{"formula": "VFeCoRu", "sg": "#47", "xc": "r2SCAN", "λ at the reflectance dip [nm]": 480, "reflectance at the dip minimum [%]": 57}